r2SCAN+rVV10 predicts that the (0001) surface of MnPSe3 (manganese phosphorus triselenide) [R-3] (terminated by 3 Se over P) has a magnetic moment within the atomic spheres of the uppermost Mn atoms of 4.38 μB.
r2SCAN+U gives the (100) surface of AgMo3O14P2 [P2_1/m] (terminated by Ag over O) a magnetic moment within the atomic spheres of the uppermost Mo atoms of 0.06 μB.
r2SCAN meta-GGA predicts that the (110) surface of MnPd2As [Fm-3m] (ending in MnPd2As over MnPd2As) has a magnetic moment within the atomic spheres of the uppermost Mn atoms of 4.36 μB.
r2SCAN+rVV10 gives the (100) surface of GdTe2 (gadolinium ditelluride) [P4/nmm] (terminated by a half-occupied layer of GdTe2 over GdTe2) a magnetic moment within the atomic spheres of the uppermost Gd atoms of 7.04 μB.
r2SCAN meta-GGA predicts that the (101) surface of ZnMnHfS4 (zinc manganese hafnium sulfide) [Imma] (terminated by a half-occupied layer of Mn over Zn) has a magnetic moment within the atomic spheres of the uppermost Mn atoms of 4.05 μB.
r2SCAN+U gives the (010) surface of CuMnVO4 (copper manganese vanadium oxide) [Cmcm] (terminated by a half-occupied layer of O over Cu, V, 2 O, 2 Mn, 2 O, V, Cu and 4 O) a magnetic moment within the atomic spheres of the uppermost Mn atoms of 4.16 μB.
r2SCAN+U gives the (001) surface of Ba3Ti4O9 (barium titanium oxide) [C2] (terminated by Ti over 3 O) a magnetic moment within the atomic spheres of the uppermost Ti atoms of 0.38 μB.
r2SCAN meta-GGA gives the (110) surface of intermetallic V3Sn [Pm-3n] (terminated by a half-occupied layer of Sn over 2 V) a magnetic moment within the atomic spheres of the uppermost V atoms of 2.00 μB.
r2SCAN meta-GGA gives the (10-10) surface of D019 GaFe3 (terminated by FeGa over 2 Fe) a magnetic moment within the atomic spheres of the uppermost Fe atoms of 2.88 μB.
r2SCAN meta-GGA predicts that the (0001) surface of NiAs-type titanium monoantimonide [P6_3/mmc] (terminated by a half-occupied layer of Ti over Sb) has a magnetic moment within the atomic spheres of the uppermost Ti atoms of 1.18 μB.
r2SCAN meta-GGA gives the (111) surface of CsCl-type cobalt monosilicide (terminated by a half-occupied layer of Si over Co) a magnetic moment within the atomic spheres of the uppermost Co atoms of 0.69 μB.
r2SCAN meta-GGA gives the (101) surface of Cu2FeSiSe4 [I-42m] (ending in half a plane of Fe over Se) a magnetic moment within the atomic spheres of the uppermost Fe atoms of 3.08 μB.
r2SCAN+U gives the (20-1) surface of Sr2CoB2O6 [C2/m] (terminated by O over B) a magnetic moment within the atomic spheres of the uppermost Co atoms of 2.55 μB.
r2SCAN meta-GGA predicts that the (001) surface of MnGaGe (manganese gallium germanide) [P4/nmm] (terminated by Ga over Ge) has a magnetic moment within the atomic spheres of the uppermost Mn atoms of 3.60 μB.
r2SCAN+U predicts that the (110) surface of Y3CoO6 [Cmc21] (ending in O over Y) has a magnetic moment within the atomic spheres of the uppermost Co atoms of 2.78 μB.
r2SCAN+U gives the (10-11) surface of O3-sodium chromite [R-3m] (terminated by a half-occupied layer of Na over O) a magnetic moment within the atomic spheres of the uppermost Cr atoms of 2.34 μB.
r2SCAN+rVV10 predicts that the (103) surface of Eu4As2O [I4/mmm] (terminated by a half-occupied layer of Eu over As) has a magnetic moment within the atomic spheres of the uppermost Eu atoms of 6.79 μB.
r2SCAN meta-GGA predicts that the (110) surface of intermetallic YbAu4 [I4/m] (terminated by Au over Au and Yb) has a magnetic moment within the atomic spheres of the uppermost Yb atoms of 0.35 μB.
r2SCAN meta-GGA gives the (113) surface of UOSe (uranium oxyselenide) [P4/nmm] (terminated by Se over U) a magnetic moment within the atomic spheres of the uppermost U atoms of 1.72 μB.
r2SCAN meta-GGA predicts that the (10-1) surface of α-Cu2P2O7 [C2/c] (ending in O over O (out of CuO), O (out of PO), P (out of PO), Cu (out of CuO) and O) has a magnetic moment within the atomic spheres of the uppermost Cu atoms of 0.63 μB.
r2SCAN+U+rVV10 predicts that the (001) surface of TiOCl (titanium(III) oxychloride) [Pmmn] (terminated by Cl over Ti) has a magnetic moment within the atomic spheres of the uppermost Ti atoms of 0.68 μB.
r2SCAN meta-GGA gives the (101) surface of SrCu2(BO3)2 [I4/mcm] (ending in O over Cu) a magnetic moment within the atomic spheres of the uppermost Cu atoms of 0.56 μB.
r2SCAN meta-GGA gives the (010) surface of AgS2O6F2 (silver(II) fluorosulfate) [P2_1/c] (terminated by a half-occupied layer of F over O, a half-occupied layer of O, S, S, O, O, 2 O (out of 3 O), a half-occupied layer of F and 2 Ag) a magnetic moment within the atomic spheres of the uppermost Ag atoms of 0.47 μB.
r2SCAN meta-GGA gives the (0001) surface of FeCo3Ga2 [P-3m1] (ending in half a plane of Ga over Co and Ga) a magnetic moment within the atomic spheres of the uppermost Co atoms of 1.48 μB and a magnetic moment within the atomic spheres of the uppermost Fe atoms of 2.92 μB.
r2SCAN meta-GGA predicts that the (001) surface of AlTi2O5 (aluminum titanium oxide) [Cmcm] (terminated by a half-occupied layer of AlO over O) has a magnetic moment within the atomic spheres of the uppermost Ti atoms of 0.28 μB.
r2SCAN meta-GGA predicts that the (101) surface of intermetallic Sc3Ag4 [I4/mmm] (terminated by a half-occupied layer of Sc over Ag and Sc) has a magnetic moment within the atomic spheres of the uppermost Sc atoms of 0.24 μB.
r2SCAN meta-GGA gives the (0001) surface of intermetallic ScZrIn [P6_3/mmc] (terminated by a half-occupied layer of Zr over ScIn) a magnetic moment within the atomic spheres of the uppermost Zr atoms of 0.90 μB.
r2SCAN+U gives the (100) surface of AgFe2Mo3O12 (silver iron molybdenum oxide) [P-1] (terminated by O over O and Ag) a magnetic moment within the atomic spheres of the uppermost Fe atoms of 3.89 μB.
r2SCAN meta-GGA predicts that the (100) surface of Co2AlSi (cobalt aluminum silicide) [Fm-3m] (terminated by a half-occupied layer of AlSi over 2 Co) has a magnetic moment within the atomic spheres of the uppermost Co atoms of 0.57 μB.
r2SCAN+U gives the (10-14) surface of 9R-barium manganite (terminated by a half-occupied layer of O over Mn) a magnetic moment within the atomic spheres of the uppermost Mn atoms of 2.28 μB.
r2SCAN meta-GGA predicts that the (112) surface of Ca2MnPt3Ge4 (calcium manganese platinum germanide) [P-4m2] (terminated by PtGe over Ca2MnPtGe2) has a magnetic moment within the atomic spheres of the uppermost Mn atoms of 3.85 μB.
r2SCAN+rVV10 gives the (001) surface of SnMoO2 (tin molybdenum oxide) [C2/m] (terminated by a half-occupied layer of Sn over O) a magnetic moment within the atomic spheres of the uppermost Mo atoms of 0.95 μB.